With optB88-vdW, we obtain for the (100) surface of Nb3Si2 [P4/mbm] (13.4 Å film) (remark: doubtful: it includes the strain energy of another functional's geometry) a surface formation energy of 2.53 J/m2.

Calculations on the (11-20) surface of Zr2Zn2GaAl [P-6m2] (8.5 Å film) with r2SCAN-L (remark: doubtful: it includes the strain energy of another functional's geometry) yield a surface formation energy of 1.61 J/m2.

With r2SCAN, we obtain for the (110) facet of NiO2F [C222_1] (7.9 Å thick film) (remark: doubtful: the reference from which the result counts may be unsound) a surface formation energy of 0.16 J/m2.

Calculations on the (010) facet of K2CaSn2S4 (potassium calcium tin sulfide) [C2/m] (8.1 Å thick film) with optPBE-vdW (remark: doubtful: it includes the strain energy of another functional's geometry) yield a surface formation energy of 0.46 J/m2.

Calculations on the (110) facet of ordered TlBr0.8I0.2 [I4/mmm] (13.3 Å thick film) with PBEsol yield a surface formation energy of 0.07 J/m2.

With PBEsol, we obtain for the (110) facet of Ag2BaSiSe2Te2 [Fmm2] (3.6 Å thick film) a surface formation energy of 0.25 J/m2.

Calculations on the (001) facet of intermetallic CaSn2Bi2 [Cmcm] (9.2 Å thick film) with PBEsol yield a surface formation energy of 0.53 J/m2.

Calculations on the (110) facet of intermetallic MgPtCuIn [F-43m] (9.0 Å thick film) with r2SCAN yield a surface formation energy of 0.94 J/m2.

With PBEsol, we obtain for the (110) facet of intermetallic CaYAuAg [F-43m] (5.0 Å thick film) a surface formation energy of 0.82 J/m2.

With SevenNet-0 (machine-learned potential), we obtain for the (010) surface of SrTeF6 [C2/m] (9.5 Å film) a surface formation energy of 0.38 J/m2.

Calculations on the (11-20) facet of intermetallic SrPdGa2 [R-3m] (8.6 Å thick film) with LDA (remark: doubtful: it includes the strain energy of another functional's geometry) yield a surface formation energy of 1.12 J/m2.

With HSE06, we obtain for the (110) facet of intermetallic Zr2NbIn [P4/mmm] (9.9 Å thick film) (remark: doubtful: it includes the strain energy of another functional's geometry) a surface formation energy of 1.79 J/m2.

Calculations on the (100) surface of CaMg2Cu2 [I4/mmm] (4.2 Å film) with HSE06 (remark: doubtful: it includes the strain energy of another functional's geometry) yield a surface formation energy of 0.81 J/m2.

Calculations on the (001) facet of Ca2NbN3 (calcium niobium nitride) [C2/c] (5.3 Å thick film) with HSE06 yield a surface formation energy of 1.23 J/m2.

Calculations on the (110) facet of intermetallic Au8Ag3In2 [Cmmm] (21.0 Å thick film) with r2SCAN yield a surface formation energy of 0.80 J/m2.

Calculations on the (110) facet of Pb2Ti3O8 (lead titanium oxide) [C2/m] (16.0 Å thick film) with MACE-MPA-0 (machine-learned potential) yield a surface formation energy of 0.44 J/m2.